{"formula": "free-standing ZrO2 slab (parent phase: polar orthorhombic Pca21, orientation: (111), cation layers: 5)", "case": "polarization along c, 1 NH2⁻ adsorbed on the positive surface and 1 H⁺ on the negative surface per 46 Å² cell", "xc": "r2SCAN+rVV10", "remark": "not checked against measurements", "surface energy γ (mean of both faces, relative to the crystal and free NH3 at 0 K) [J/m2]": 1.25, "excess energy over the bulk monoclinic (P21/c) polymorph and free NH3 molecules at 0 K [meV per cation]": 391.3, "bulk energy of the parent phase with respect to monoclinic P21/c bulk [meV per cation]": 34.8, "NH3 uptake energy of the bare film, normalised to the number of charge pairs placed on its faces (negative if favourable) [eV]": -1.945}
{"formula": "amorphous InGaZnO4 quenched at 3 K/ps", "case": "O atom (bonded to 1 In, 2 Ga and 1 Zn; 3.48 Å from the defect) at interstitial H (charge +1; as a hydroxyl; nearest metals Zn at 2.4 Å, Zn at 2.4 Å, In at 2.5 Å, Ga at 2.6 Å and Ga at 2.9 Å)", "xc": "LAK on r2SCAN geometries", "remark": "such values missed their lab check; a learned potential made the glass; includes a lasting rearrangement of the glass", "C_Q(¹⁷O) [MHz]": 1.87}
{"formula": "thermal ALD of Mo on Mo(110) from MoF5, then Si2H6", "case": "doses: 10 Pa for 2 s then 100 Pa for 10 s, with 5 s purges", "xc": "a mean-field microkinetic model on rev-vdW-DF2 (worse than guessing on published processes)", "remark": "this model missed its lab check; some by-products' volatility is assumed; by-products leave only because the model's crowding weakens their binding; self-limited growth; the outcome rests on a by-product's vapour pressure, which is very unsure", "net Mo gain per ALD cycle at a substrate temperature of 100 °C [atoms/nm²]": 10}
{"formula": "amorphous TiO2 with 4.1×10¹⁴ OH/cm²", "case": "reaction C5H13O2Si* + H* → C3H8 + C2H6O2Si* at a full inhibitor layer of trimethoxy(propyl)silane (bound by Si(nPr)(OMe)3 + H* → SiC5H13O2* + CH4O; 2.0 per nm²), 1.46 nm² surface unit cell", "xc": "transition-state theory on rev-vdW-DF2//r2SCAN+rVV10", "remark": "r2SCAN+rVV10 missed its lab check on layers' densities and losses; a higher saddle may lie on the way; one patch of a glass that a learned potential made; other bonds change too; the loss may only thin the layer", "log10(net TOF / s⁻¹) at 150 °C, without competing reactions": -7.5, "log10(net TOF / s⁻¹) at 250 °C, without competing reactions": -3.5, "log10(net TOF / s⁻¹) at 350 °C, without competing reactions": -0.8, "log10(net TOF / s⁻¹) at 450 °C, without competing reactions": 1.2}
{"formula": "gas-phase dissociative ionization e⁻ + SiMe3(Me-amd) → SiMe2(Me-amd)⁺ + CH3 + 2 e⁻", "case": "Me-amd: N,N'-dimethylacetamidinato", "xc": "ωB97M-V//ωB97X-D3(BJ)", "remark": "not checked against measurements", "0 K thermochemical threshold energy [eV]": 7.58}
{"formula": "amorphous HfO2 with 6.7×10¹⁴ OH/cm²", "case": "phenylphosphonic acid adsorbed, 1.19 nm² surface unit cell", "xc": "optB88-vdW//r2SCAN+rVV10", "remark": "not checked against measurements; one patch of a glass that a learned potential made", "molecular ΔE_ads (negative for binding) [eV]": -2.07}
{"formula": "hydrogenated amorphous carbon (a-C:H) with 36% H (modelled as C96H54)", "case": "one NO molecule, at one cell's lowest site, centred 2.57 Å from the nearest atom of the undisturbed glass, closest contact O to H 2.45 Å", "xc": "rev-vdW-DF2 on r2SCAN+rVV10 geometries", "remark": "not checked against measurements; the glass is a bond-switching model; the search can miss sites where the gas takes an electron or reacts", "solution energy E_sol (gas-phase reference, negative = bound) [eV]": -0.45}
{"formula": "Hf-alloyed SrTiO3 perovskite with 1 Hf on the Ti sublattice per 4 formula units", "case": "(001) film biaxially strained by 0%, space group P1, axes apc ≤ bpc, single-domain state at 0 K, mechanically clamped", "xc": "DFT (LDA)", "remark": "the same calculation in r2SCAN+rVV10 missed its lab check; for one orientation of the dopants; seems to include a switch that may be irreversible; the cell is polar, so this may be a frozen ferroelectric's response; its symmetry isn't settled; r2SCAN+rVV10 missed a lab check of how strain shifts anatase's soft mode; omits the quantum motion that keeps real SrTiO3 non-polar", "P_ind normal to the film (E = 1 MV/cm, softer sense) [μC/cm2]": 28.71, "stored energy density at an out-of-plane field of 1 MV/cm in the softer direction [J/cm³]": 3.40}
{"formula": "wurtzite GaN", "sg": "P63mc", "case": "W on Ga's site, in its lowest form at each charge", "xc": "hybrid DFT (HSE06)", "remark": "not checked against measurements", "change in charged-state formation energy at EF = VBM, q = +3, hydrostatic ΔV/V = -1.5% [meV]": 157, "change in charged-state formation energy at EF = VBM, q = +3, hydrostatic ΔV/V = +1.5% [meV]": -152, "strain-induced shift in formation energy under -2% in-plane biaxial strain on (001), q = +3, EF = E_VBM [meV]": 556, "strain-induced shift in formation energy under +2% in-plane biaxial strain on (001), q = +3, EF = E_VBM [meV]": -142, "formation enthalpy change of the defect in charge state +3 with uniaxial loading along [100] to -1% strain, preferred orientation, Fermi energy at the valence-band edge [meV]": 204, "formation enthalpy change of the defect in charge state +3 with uniaxial loading along [100] to +1% strain, preferred orientation, Fermi energy at the valence-band edge [meV]": 14}
{"formula": "zincite (zinc oxide)", "case": "As dopant on a Zn site", "xc": "r2SCAN with HSE06 band edges", "remark": "a further charge may be stable", "upper limit of the stable charge-state range [e]": 3, "lowest stable defect charge state [e]": 1}
{"formula": "scandium-doped wurtzite AlN, 25% of cation sites, column-ordered along the c direction", "case": "stress-free conditions, Al36Sc12N48 computational cell, concerted polarization reversal of the whole cell via the layered hexagonal geometry", "xc": "DFT (PBEsol)", "remark": "not checked against measurements", "switching barrier Eb [meV per formula unit]": 100.3, "total energy change on polarization reversal with the dopant configuration frozen [meV per formula unit]": 0.0}
{"formula": "MgZn7Se8", "sg": "F-43m, No. 216", "case": "Ti dopant on a Mg site, chemically ordered alloy", "xc": "DFT (r2SCAN)", "nearest-neighbour distance dNN of Ti (neighbour: Se), charge +2 [angstrom]": 2.43, "Δr(Ti) from the lattice site, q = +2 [angstrom]": 0.02, "nearest-neighbour distance dNN of Ti (neighbour: Se), charge +1 [angstrom]": 2.51, "Δr(Ti) from the lattice site, q = +1 [angstrom]": 0.03, "nearest-neighbour distance dNN of Ti (neighbour: Se), charge 0 [angstrom]": 2.55, "Δr(Ti) from the lattice site, q = 0 [angstrom]": 0.01}
{"formula": "amorphous multicomponent oxide with In, Ga and Zn cations in a mole ratio of 10:1:1", "case": "O atom (neighbours Ga at 1.90 Å (which has 5 O), Zn at 2.07 Å (5 O), In at 2.20 Å (6 O), In at 2.27 Å (7 O)), melt-quench model no. 3, without defects, 1 eV smearing, energy calibration from the experimental ZnO peak position", "xc": "LAK with a full core hole on r2SCAN geometries", "remark": "not checked against measurements; a learned potential made the glass", "O K-edge σ_abs at peak 1 of 3 [Mb]": 0.81, "O K-edge absorption cross section at the 2nd of 3 peaks [Mb]": 0.78, "σ_peak (O K-edge XAS, peak 3 of 3) [Mb]": 0.77}
{"formula": "TaN", "sg": "P-62m", "case": "neutral Ta vacancy, the lowest of the inequivalent Ta sites, removed Ta referred to the pure element", "xc": "r2SCAN+rVV10 on rescaled r2SCAN geometries", "remark": "not checked against measurements", "formation enthalpy [eV]": 3.38}
{"formula": "[Co(HO2)(H2O)5]²⁺ dissolved in water", "case": "octahedral, quintet, ligand bound by 1 O, protonated at O; ligand, in any protonation state: peroxide", "xc": "B3LYP-D4/C-PCM with no outer waters", "remark": "a ligand is largely a radical, so the oxidation state is only formal", "max. harmonic vib. freq. [cm^-1]": 3823}
{"formula": "Ag3 cluster on Ir(111)", "case": "most stable flat-lying geometry", "xc": "r2SCAN+rVV10", "minimum intra-cluster Ag-Ag bond length [angstrom]": 2.83, "nearest-neighbor distance to a surface Ir atom [angstrom]": 2.74, "overall charge state of the cluster from Bader charge analysis [e]": 0.47, "total Hirshfeld spin moment of the cluster [μ_B]": 0.0, "cluster–support adhesion energy, E_adh (gas-phase cluster fixed in the adsorbed geometry as reference, positive for binding) [eV]": 6.55}
{"formula": "Ta at the (11-21)[1-100] symmetric tilt grain boundary in hcp Ru", "case": "substituting for Ru, 4.77 solute atoms per nm²", "xc": "r2SCAN + Landauer transport", "remark": "this method missed its lab check on pure metals' clean boundaries; may not be converged", "segregation-induced change in GB specific resistance [fΩ m²]": 0.215, "resistance-area product [fΩ m²]": 0.611, "mean probability of electron backscattering at the interface [%]": 49.0, "areal Landauer conductance [×10¹⁵ S/m²]": 0.8019}
{"formula": "the gas-phase ion-pair formation e⁻ + BMe3(NCMe) → BMe2(NCMe)⁺ + CH3⁻ + e⁻", "case": "NCMe: acetonitrile", "xc": "r2SCAN-D4//ωB97X-D3(BJ)", "remark": "not checked against measurements", "0 K thermochemical threshold energy [eV]": 8.27}
{"formula": "amorphous multicomponent oxide with In, Ga and Zn cations in a mole ratio of 3:1:2", "case": "O atom (neighbours Zn at 2.00 Å (which has 4 O), In at 2.12 Å (5 O), In at 2.16 Å (4 O), Zn at 2.49 Å (5 O); 2.7 Å from the defect) at an O vacancy (charge +1; the missing O was bonded to 3 In and 1 Zn; nearest metals Zn at 1.7 Å, In at 2.1 Å, In at 2.4 Å, In at 2.7 Å and In at 3.4 Å)", "xc": "DFT (r2SCAN)", "remark": "a learned potential made the glass; it may ionize in a larger cell; this form is never the stable one in HSE06", "Ns↑ − Ns↓ in the atom's PAW sphere [electrons]": 0.007, "np↑ − np↓ within the atomic PAW sphere [electrons]": 0.083}
{"formula": "gas-phase ion-pair formation e⁻ + Si(OMe)2(OEt) → Si(OMe)(OEt)⁺ + OCH3⁻ + e⁻", "xc": "r2SCAN-D4//ωB97X-D3(BJ)", "remark": "not checked against measurements", "0 K thermochemical threshold energy [eV]": 9.64}
{"formula": "methylated amorphous SiO2 with 2.8 Si-CH3/nm² and 1.4 OH/nm² (model of SiOCH)", "case": "reaction O-H* + Mo(NtBu)2(NMe2)2 → O-Mo(NtBu)2(NMe2)* + HNMe2 (Mo(NtBu)2(NMe2)2 = bis(tert-butylimido)bis(dimethylamido)molybdenum), 1.45 nm² supercell, gas pressure 10 Pa", "xc": "transition-state theory on ωB97M-V//r2SCAN+rVV10", "remark": "not checked against measurements; one patch of a glass that a learned potential made; the slab may have a lower form", "Ea,des of the gaseous product at 250 °C (Arrhenius) [eV]": 0.73, "log10 k in s⁻¹ for the product desorption step at 250 °C": 11.2}
{"formula": "aluminum", "sg": "Fm-3m, No. 225", "case": "free-standing [110] nanowire (d = 1.98 nm), 55 atoms per unit cell", "xc": "PBEsol on rescaled r2SCAN geometries", "density of states at the Fermi level [states/(eV atom)]": 0.491}
{"formula": "monoclinic P21/c Hf0.5Zr0.5O2 doped with 18.8% Ge on the cation sites", "case": "stress-free, Hf13Zr13Ge6O64 SQS supercell, one configuration", "xc": "r2SCAN+rVV10", "remark": "the monoclinic phase is strongly distorted", "average dynamical charge of Ge, Born (transverse) [e]": 4.23, "average dynamical charge of Hf, Born (transverse) [e]": 5.13, "average dynamical charge of Zr, Born (transverse) [e]": 5.24, "average dynamical charge of O, Born (transverse) [e]": -2.50}
{"formula": "C15 Al2Ca", "case": "crystal structure from r2SCAN", "xc": "DFT (PBEsol)", "vF (Fermi-surface average) [×10⁵ m/s]": 8.04}